Calculated properties

| Compound | Symmetry | Functional | Result |
|---|---|---|---|
| BiSc$_2$SbO$_8$ | Cmmm | DFT (r2SCAN) | a-axis electron effective mass 0.27 m_0; m$_e$*[001] 0.35 m_0; electron mass parallel to the b-axis 0.49 m_0 |
| K$_2$VCl$_4$ | I4/mmm | r2SCAN+U+rVV10 | ab-plane effective electron mass 0.88 m_0 |
| C$_{10}$H$_{10}$N$_4$O$_2$ | P$\bar{1}$ | r2SCAN+rVV10 | electron effective mass m* along a direction tilted 20° from the reciprocal axis b* 6.0 m_0; electron effective mass along a direction 24° from [1$\bar{1}$1] 17 m_0; electron effective mass along a direction 9° from [10$\bar{1}$] 22 m_0 |
| monoclinic C8H19AlCl2N2 | P21 | r2SCAN+rVV10 | electron mass parallel to the b-axis 0.85 m_0; electron effective mass along a direction 2° from [101] 0.93 m_0; electron effective mass along a direction 18° from [10$\bar{1}$] 1.7 m_0 |